At the DFT-r2SCAN level, TiNbMn4 in R3m shows a wavelength (dip in reflectance) of 400 nm and a reflectance (dip in reflectance) of 53 %.

At the DFT-r2SCAN level, Zr2SbP in P63/mmc shows a wavelength (dip in reflectance) of 470 nm and a reflectance (dip in reflectance) of 43 %.

At the DFT-r2SCAN level, LaYInAl in F-43m shows a wavelength (dip in reflectance) of 480 nm and a reflectance (dip in reflectance) of 60 %.

At the r2SCAN+rVV10 level, AuGe2Se2 in C2/m shows a wavelength (dip in reflectance) of 460 nm and a reflectance (dip in reflectance) of 40 %.

According to DFT-r2SCAN, BaSrZn2Ge2 in P-3m1 has a wavelength (dip in reflectance) of 440 nm and a reflectance (dip in reflectance) of 34 %.

According to DFT-r2SCAN, BaGa3Al4 in P4/mmm has a wavelength (dip in reflectance) of 530 nm and a reflectance (dip in reflectance) of 59 %.

At the DFT-r2SCAN level, Mg3Ga4Al4 in Immm shows a wavelength (dip in reflectance) of 610 nm and a reflectance (dip in reflectance) of 67 %.

At the DFT-r2SCAN level, Hf5Ru4Au in P4/mmm shows a wavelength (dip in reflectance) of 440 nm and a reflectance (dip in reflectance) of 42 %.

At the DFT-r2SCAN level, BaAuSi in P-6m2 shows a wavelength (dip in reflectance) of 400 nm and a reflectance (dip in reflectance) of 15 %.

At the DFT-r2SCAN level, Ti4FeCo in P4/mmm shows a wavelength (dip in reflectance) of 430 nm and a reflectance (dip in reflectance) of 51 %.

At the DFT-r2SCAN level, LiThPdGe2 in I-4m2 shows a wavelength (dip in reflectance) of 480 nm and a reflectance (dip in reflectance) of 46 %.

According to DFT-r2SCAN, Rh8Pt in I4/mmm has a wavelength (dip in reflectance) of 410 nm and a reflectance (dip in reflectance) of 75 %.

According to DFT-r2SCAN, ZnAl5 in P4/mmm has a wavelength (dip in reflectance) of 690 nm and a reflectance (dip in reflectance) of 77 %.

At the DFT-r2SCAN level, Pd6GaAl5 in Immm shows a wavelength (dip in reflectance) of 510 nm and a reflectance (dip in reflectance) of 25 %.

At the DFT-r2SCAN level, Ba2MgPd3Sn4 in P-4m2 shows a wavelength (dip in reflectance) of 450 nm and a reflectance (dip in reflectance) of 28 %.

According to DFT-r2SCAN, Ba2PdCu3Sn4 in P-4m2 has a wavelength (dip in reflectance) of 510 nm and a reflectance (dip in reflectance) of 37 %.